First-principles data

Within DFT (r2SCAN), orthorhombic Ir3Si4 (space group Pnma) is found to have a Bader partial charge averaged over Ir sites of -1.76 e and a Bader partial charge averaged over Si sites of 1.32 e.
Within DFT (r2SCAN), orthorhombic Al4CuPtCa2 (space group Amm2) is found to have a Bader partial charge averaged over Ca sites of 1.36 e, a Bader partial charge averaged over Pt sites of -3.89 e, a Bader partial charge averaged over Cu sites of -2.44 e and a Bader partial charge averaged over Al sites of 0.90 e.
monoclinic ZrGaBiO5 (space group C2/c) was studied in DFT (r2SCAN), where its Bader partial charge averaged over Bi sites equals 2.02 e, its Bader partial charge averaged over Ga sites equals 1.93 e, its Bader partial charge averaged over Zr sites equals 2.70 e and its Bader partial charge averaged over O sites equals -1.33 e.
Within DFT (r2SCAN), orthorhombic FeMnMo (space group Imma) is found to have a Bader partial charge averaged over Mo sites of 0.31 e, a Bader partial charge averaged over Mn sites of 0.06 e and a Bader partial charge averaged over Fe sites of -0.37 e.